First-principles data

## reaction Hf(N(CH3)2)2* + H* → Hf(N(CH3)2)* + HN(CH3)2* on Hf/N-terminated HfN(100)
optB88-vdW//rev-vdW-DF2 results
remark: the same calculation in rev-vdW-DF2 missed its lab check; the saddle is only one stage's, and another may be higher; a much lower path may exist; DFT didn't follow the whole path
E_act vs. separately adsorbed reactants: 2.64 eV

## antiferrodistortive TiSrO3, ruthenium-on-titanium substitution, total spin moment of 2 μB in the +2 charge state and 3 μB in the +1 charge state
DD-r2SCAN results
remark: a lower electronic state was found; the carrier changes its orbital on the way; depends on the cell's size; may include a distortion of the host itself; such barriers missed their lab check, and real ones can be far lower
classical electron trapping barrier from configuration-coordinate potential energy curves, defect charge +2 before capture: 1.71 eV
Marcus electron-capture barrier, q = +2: 1.94 eV
hole capture barrier from Marcus theory (initial charge state +1): 0.03 eV

## cubic Al2Au [#225], interstitial helium, in equilibrium with helium at 1 bar, assuming no compound precipitates
RPBE on rescaled r2SCAN geometries results
remark: not checked against measurements
log₁₀ ceq (dissolved He atoms per host atom, T = 100 °C): -22.6
log₁₀ ceq (dissolved He atoms per host atom, T = 400 °C): -15.5
log₁₀ ceq (dissolved He atoms per host atom, T = 800 °C): -12.2

## the gas-phase dissociation La(NH2)(NMe2)2 → La(NMe2)2 + NH2
r2SCAN-D4//ωB97X-D3(BJ) results
remark: not checked against measurements
0 K bond dissociation energy: 3.77 eV